First-principles data

## orthorhombic InSn (No. 21)
PBEsol results
volume per atom: 26.7 Å³ per atom

## orthorhombic RuNbO₄ (No. 65), uniaxial strain ε = +1.6% along [100]
MACE-MPA-0 (machine-learned potential) results
volume per atom: 11.8 Å³ per atom